Simulation summary

1. 2H-WS2 (P63/mmc) doped on the S site to I/(I + S) = 6.25% (2.3×10²¹ cm⁻³), bulk layered crystal, periodic array of neutral dopants, at the undoped r2SCAN+rVV10 lattice, no spin-orbit coupling: TASK on r2SCAN+rVV10 geometries (remark: the same calculation in HSE06 missed its lab check; the sampled k-points may miss some valleys) conduction-electron optical mass m_opt 0.601 m0, ħω_p 2.30 eV
2. ZnO (P63mc) with Hf on 6.25% of the Zn sites (2.6×10²¹ cm⁻³), periodic array of neutral dopants, at the undoped r2SCAN lattice, site symmetry 3m, no spin-orbit coupling: TASK on r2SCAN geometries (remark: the same calculation in HSE06 missed its lab check; another form is close in energy, and other methods may prefer it) conduction-electron optical mass m_opt 0.737 m0, ħω_p 3.15 eV
3. Sn-doped InSb (F-43m, 4.5×10²⁰ cm⁻³, 3.12% of In sites substituted), periodic array of neutral dopants, at the undoped r2SCAN+rVV10 lattice, no spin-orbit coupling: r2SCAN (remark: the same calculation in HSE06 missed its lab check; the sampled k-points may miss some valleys) conduction-electron optical mass m_opt 0.178 m0, ħω_p 1.87 eV
4. diamond:As (Fd-3m host, 3.12% As occupancy of the C sites, 5.5×10²¹ dopants per cm³), periodic array of neutral dopants, at the undoped r2SCAN lattice, no spin-orbit coupling: LAK on r2SCAN geometries (remark: the same calculation in HSE06 missed its lab check) conduction-electron optical mass m_opt 0.487 m0, ħω_p 3.96 eV
5. InSb (F-43m) with S on 6.25% of the Sb sites (9.0×10²⁰ cm⁻³), periodic array of neutral dopants, at the undoped r2SCAN+rVV10 lattice, no spin-orbit coupling: HSE06 on r2SCAN geometries (remark: this method missed its lab check; the mass is rough, as the band is strongly mixed; the sampled k-points may miss some valleys) conduction-electron optical mass m_opt 0.219 m0, ħω_p 2.38 eV
6. wurtzite CdS (P63mc) with In on 2.78% of the Cd sites (5.5×10²⁰ cm⁻³), periodic array of neutral dopants, at the undoped r2SCAN+rVV10 lattice, no spin-orbit coupling: TASK on r2SCAN geometries (remark: the same calculation in HSE06 missed its lab check; the mass is rough, as the band is strongly mixed) conduction-electron optical mass m_opt 0.459 m0, ħω_p 1.29 eV
7. Se-doped InSb (F-43m, 2.3×10²⁰ cm⁻³, 1.56% of Sb sites substituted), periodic array of neutral dopants, at the undoped r2SCAN+rVV10 lattice, no spin-orbit coupling: TASK on r2SCAN geometries (remark: the same calculation in HSE06 missed its lab check; the sampled k-points may miss some valleys) conduction-electron optical mass m_opt 0.179 m0, ħω_p 1.32 eV
8. HfS2(P-3m1):Cl_S 1.04%, 3.1×10²⁰ cm⁻³, bulk layered crystal, periodic array of neutral dopants, at the undoped r2SCAN+rVV10 lattice, no spin-orbit coupling: LAK on r2SCAN+rVV10 geometries (remark: the same calculation in HSE06 missed its lab check) conduction-electron optical mass m_opt 0.724 m0, ħω_p 0.769 eV
9. γ-InSe (R3m) doped with Cl on 2% of the Se sites (3.4×10²⁰ cm⁻³), bulk layered crystal, periodic array of neutral dopants, site beside 3 In (in its layer's upper half, along z), at the undoped r2SCAN+rVV10 lattice, no spin-orbit coupling: r2SCAN on r2SCAN+rVV10 geometries (remark: the same calculation in HSE06 missed its lab check; the sampled k-points may miss some valleys) conduction-electron optical mass m_opt 0.333 m0, ħω_p 1.19 eV
10. Cl-doped CdTe (F-43m, 9.0×10²⁰ cm⁻³, 6.25% of Te sites substituted), periodic array of neutral dopants, at the undoped r2SCAN+rVV10 lattice, no spin-orbit coupling: TASK on r2SCAN geometries (remark: the same calculation in HSE06 missed its lab check; the mass is rough, as the band is strongly mixed; the sampled k-points may miss some valleys) conduction-electron optical mass m_opt 0.427 m0, ħω_p 1.71 eV
11. InGaZnO4 (space group R3m) with 4% Ta substitution on the In sublattice (4.9×10²⁰ cm⁻³), crystal with Ga and Zn in separate layers, periodic array of neutral dopants, at the undoped r2SCAN lattice, no spin-orbit coupling: r2SCAN (remark: the same calculation in HSE06 missed its lab check) conduction-electron optical mass m_opt 0.510 m0, ħω_p 1.63 eV
12. MgZnO2 in space group Pmc2₁ doped to 2.6×10²¹ cm⁻³ with Ce on the Mg sublattice (12.5% of sites), ordered alloy, periodic array of neutral dopants, at the undoped r2SCAN lattice, no spin-orbit coupling: r2SCAN (remark: the same calculation in HSE06 missed its lab check; the mass is rough, as the band is strongly mixed) conduction-electron optical mass m_opt 0.710 m0, ħω_p 2.27 eV
13. Zn2SnO4 (P4122) doped with 1.5×10^21 cm^-3 Sb on Sn sites (12.5% substitution), periodic array of neutral dopants, at the undoped r2SCAN lattice, no spin-orbit coupling: TASK on r2SCAN geometries (remark: the same calculation in HSE06 missed its lab check) conduction-electron optical mass m_opt 0.482 m0, ħω_p 2.10 eV